## ordered Sn0.1Si0.3Ge0.6 (Cm, No. 8), at 2 GPa
DFT-HSE06 results
calculated lowest direct bandgap: 1.133 eV

## CS14 (R-3m)
r2SCAN+D3(BJ) results
remark: without LO-TO splitting
highest phonon wavenumber at q = 0 (without LO–TO splitting): 1552 cm⁻¹

## Cs4Cu3Ag (Pmm2, No. 25), +1% biaxial strain in the (001) plane
DFT-r2SCAN results
longest Cs bond length in the first coordination shell: 3.955 Å
strain perpendicular to the (001) plane: -1.309 %

## In2Al4N3P3 (P3m1, No. 156)
MACE-MPA-0 (machine-learned potential) results
volume: 17.3 A^3/atom

## Ag5In (P4/mmm)
DFT-PBEsol results
remark: without LO-TO splitting
highest phonon wavenumber at q = 0 (without LO–TO splitting): 158 cm⁻¹

## MgNiCuSn (F-43m, No. 216)
PET-OMat-S (machine-learned potential) results
softest optical mode frequency at q = 0 (negative if unstable): 102.2 cm⁻¹

## Ag2TeBr6 (R-3, No. 148), on the lattice of Ag2TeCl6
HSE06+D3(BJ) results
calculated energy gap: 2.56 eV

## NiCu2Zn (P4/mmm)
DFT (LDA) results
remark: doubtful
Fermi-surface average of v_F: 6.360 10⁵ m/s

## MgLaPtAu (R3m, No. 160)
DFT-HSE06 results
near-Fermi-level density of states (DOS, window half-width ≈ 0.2 eV): 0.348 states/eV per atom
Fermi-surface average of v_F: 7.223 10⁵ m/s

## Sc3Zn2Ge (P-3m1, No. 164)
PET-MAD-S 1.6 (machine-learned potential) results
softest optical mode frequency at q = 0 (negative if unstable): 102.8 cm⁻¹

## CaAuMnSi2 (I-4m2)
N12 results
remark: without LO-TO splitting
highest phonon wavenumber at q = 0 (without LO–TO splitting): 400 cm⁻¹

## ZrVAg (P4/nmm, No. 129), at 5 GPa
DFT-PBEsol results
near-Fermi-level density of states (DOS, window half-width ≈ 0.2 eV): 0.770 states/eV per atom

## SiH3I (Pmn2_1, No. 31), on the lattice of SiH3Br
rVV10 results
calculated energy gap: 3.00 eV

## Cd4ZnSTe4 (R3m, No. 160)
r2SCAN0 results
volume: 31.5 A^3/atom

## FeRh2In (R-3m, No. 166), +1% biaxial strain in the (0001) plane
mBEEF results
remark: not the ground state
magnetic moment per atom: 0.00 μB/atom

## Rb3Cu2I5 (Immm, No. 71)
DFT-HSE06 results
volume: 38.4 A^3/atom